Computed values

GaTi4C2 in P63/mmc, (20-21) surface plane by r2SCAN+rVV10 => surface energy γ 2.50 J/m²
Tl2O3 in Ia-3, (111) surface plane by r2SCAN+rVV10 => surface energy γ 0.84 J/m²
glaserite-type Ru2NaRb3O8, (0001) surface plane by r2SCAN meta-GGA => surface energy γ 0.34 J/m²
CsZn4As3 in P4/mmm, (102) surface by r2SCAN+rVV10 => surface energy γ 0.46 J/m²
Na2PbO2 in Pbcn, (100) surface by r2SCAN+rVV10 => surface energy γ 0.23 J/m²
Cu3Zr4 in I4/mmm, (103) surface plane by r2SCAN meta-GGA => surface energy γ 1.92 J/m²
Zn5TeSe4 in P3m1, (11-21) surface plane by r2SCAN+rVV10 => surface energy γ 0.51 J/m²
Sc2CSb in P63/mmc, (10-11) surface plane by r2SCAN meta-GGA => surface energy γ 1.19 J/m²
SbTe2Se6 in C2/m, (20-1) surface by r2SCAN+rVV10 => surface energy γ 0.17 J/m²
Ba4N2Cl5 in Immm, (001) surface by r2SCAN+rVV10 => surface energy γ 0.38 J/m²
V3B2 in P4/mbm, (201) surface plane by r2SCAN meta-GGA => surface energy γ 3.49 J/m²
Au3Pd in I4/mmm, (112) surface plane by r2SCAN+rVV10 => surface energy γ 1.39 J/m²